| Compound | Symmetry | Case | Theory | Remark | Result |
|---|---|---|---|---|---|
| CdPb<sub>2</sub>SeTe<sub>2</sub> | I-4m2 | on the lattice of CdHg2SeTe2 | PET-OMAD-S (machine-learned potential) | without LO-TO splitting | top optical phonon 204 cm⁻¹ |
| Si<sub>2</sub>SnGe | Cc | +2% uniaxial strain along [001] | GFN1-xTB (tight binding) | - | volume 24.8 Å³ per atom |
| NbAu<sub>4</sub> | I4/m | -0.8% uniaxial strain along [001] | HSE06 | - | computed band gap 0.00 eV |
| zinc-blende HgSe | F-43m | -2% biaxial strain in the (111) plane | PBEsol | - | energy relative to the unstrained cell 6.104 meV/atom; mean in-plane stress, positive in tension -1.660 GPa |